DFT results

At the TM level, Ta2Nb2Ir5 (Immm) shows a calculated band gap of 0.00 eV.